| Crystal | Symmetry | System | Method | Remark | Surface energy per unit area [J/m²] | measured |
|---|---|---|---|---|---|---|
| Sc₃AlN₄ | R3̄m | (112̄0) face, film thickness 7.8 Å | PET-OMat-S (machine-learned potential) | - | 2.58 | - |
| TaCo3 | R-3m | (0001) surface, 4.1 Å film | PET-OMat-S (machine-learned potential) | - | 2.36 | - |
| fluorite-type CoSi2 | Fm-3m | (111) surface, 12.4 Å film | LDA | doubtful: it includes the strain energy of another functional's geometry | 1.75 | - |
| SnHfGe₂ | R3m | (112̄0) face, film thickness 4.3 Å | r2SCAN | doubtful: it includes the strain energy of another functional's geometry | 0.69 | - |
| Ag₂InAlSe₄ | I4̄ | (100) face, film thickness 15.0 Å | MACE-MPA-0 (machine-learned potential) | - | 0.51 | - |
| NiAl₆ | R3̄m | (112̄0) face, film thickness 5.6 Å | EAM (force field) | - | 1.11 | - |
| Pb5Se3Te2 | C2/m | (110) surface, 8.3 Å film | PBE | doubtful: it includes the strain energy of another functional's geometry | 0.30 | - |
| fcc Ag | - | (110) face, film thickness 4.4 Å | PET-OMAD-S (machine-learned potential) | - | 1.26 | Ag (Fm-3m): mean surface energy = 1.14 J/m² (crystal-vapor) |